Calculations on H_i defect in amorphous In-Ga oxide, cation ratio In:Ga = 1:5 (mean value over the sites) with HSE06 (relaxed in HSE06) (remark: a learned potential made the glass; not checked against measurements; in r2SCAN it would probably ionise first at some sites) yield an easiest single-hop barrier for hydrogen migration among the metal cations, charge state -1 of 0.81 eV.

With HSE06, we obtain for interstitial H near the interface of amorphous SiO2 on amorphous InGaZnO4 (1.0 Å into the amorphous InGaZnO4 from interface 1, bonded to 1 O at charge +1, bonded to 2 Ga at charge -1) (remark: one site in one model; one charge is only metastable; this method missed its lab check; includes rebonding) a vertical defect level above the valence band edge of amorphous InGaZnO4, charge state 0 to +1 of -0.15 eV, a Franck-Condon relaxation energy in charge state +1 after the vertical transition from 0 of 6.02 eV and a configuration-coordinate difference ΔQ between the +1 and 0 charge states of 16.0 amu^½ Å.

With r2SCAN ΔSCF on r2SCAN+rVV10 geometries, we obtain for an N atom (bonded to 2 C and Sn; one of 2 alike) of intact adsorbed Sn(NMe2)4 on amorphous HfO2 with 6.7 OH groups/nm² (areal coverage of 0.84 per square nanometer) (remark: its lab check passed, but had no case like this; one small patch, and a learned potential made the glass; at best metastable, as a reacted form is lower; a bond of the surface opens) a BE(N 1s) relative to E_vac of the surface prior to adsorption (single-line experimental calibration) of 402.52 eV.

With RPBE ΔSCF on r2SCAN+rVV10 geometries, we obtain for a C atom (in C5H4; bonded to 2 C, and to 3 Ru of the surface) of the adsorbed product of the step C5H5* → C5H4* + H* (earlier: Cp is adsorbed alone) on clean Ru(0001) surface (areal coverage of 0.99 per square nanometer) (remark: not checked against measurements; the product may have lower forms) a core-level C 1s binding-energy shift (relative to C bonded to H and 2 C in gaseous CpH, 1.35 and 1.46 Å from its heavy neighbours, after adding the adsorbate-free surface's work function) of -1.59 eV.

With LAK on r2SCAN geometries, we obtain for Si (Fd-3m) doped with 1.85 at.% substitutional Al (9.2×10²⁰ cm⁻³) (periodically doped with neutral impurities, r2SCAN cell parameters from before doping, excluding SOC) (remark: not checked against measurements) a doped-to-undoped band velocity ratio at the Fermi surface, corrected for supercell band folding of 0.96, an unfolded spectral weight at the Fermi wave vector k_F of 83 %, an Al-derived fraction of the band at the Fermi level E_F of 6.1 % and a host band weight on the substitution site before doping (at the Fermi surface) of 1.9 %.

Calculations on the aqueous acid–base equilibrium [Sb(C2H4NO2)(OH)2(H2O)] ⇌ H⁺ + [Sb(C2H4NO2)(OH)3]⁻ (ligand, in any protonation state: glycinate) with PBE0-D3(BJ)/SMD//B3LYP-D4 with no outer waters and a literature proton hydration energy (remark: the same calculation in ωB97M-V/SMD missed its lab check; the method's mean absolute error on like measurements is 4.1 log units) yield a negative base-10 logarithm of the acid dissociation constant at 25 °C of 10.3.

Calculations on a surface Ga atom (bonded to 3 O, and to C of the adsorbate; 1.9 Å below the adsorbate-free surface's top heavy atom) beside intact adsorbed hexafluorobutadiene on bare amorphous InGaZnO4 (coverage 0.86 per nm²) with r2SCAN ΔSCF on r2SCAN+rVV10 geometries (remark: its lab check passed, but had no case like this; one small patch, and a learned potential made the glass; a bond of the surface opens) yield a Ga 2p3/2 BE shift from the substrate signal of -0.14 eV, an initial-state contribution to the Ga 2p3/2 core-level shift relative to the substrate peak of -0.07 eV and a final-state relaxation term in BE(Ga 2p3/2) − BE(substrate Ga 2p3/2) of -0.07 eV.

Calculations on oxygen vacancy (V_O) close to the interface between amorphous HfO2 and amorphous Al2O3 (5.5 Å into the amorphous HfO2 from interface 1, total charge 0, reaction: the O vacancy + H2 → 2 H on its cations) with r2SCAN+rVV10 (remark: one path at one site in one model; may include a change elsewhere in the stack; not checked against measurements) yield a final-state energy relative to the isolated neutral site and gas-phase H2 of -1.54 eV.